DFT results

Formula	Symmetry	Theory	Result
HgTlCsCl6	No. 149	r2SCAN+rVV10	electron density-of-states effective mass 1.1 m₀; effective density of states in the conduction band at room temperature 2.9e+19 cm⁻³; gap to the next-higher conduction band 1.09 eV; effective hole mass 11 m₀; valence-band density-of-states effective mass 16 m₀; effective density of states in the valence band at room temperature 1.6e+21 cm⁻³
C15H14ClN3O5	P-1	r2SCAN+rVV10	zz component of the Cl electric-field-gradient tensor in its principal axis system 35.2 ×10²¹ V/m²; quadrupole asymmetry parameter for chlorine 0.17; Cl quadrupolar coupling magnitude 69.5 MHz; highest pure quadrupole resonance frequency of chlorine 34.9 MHz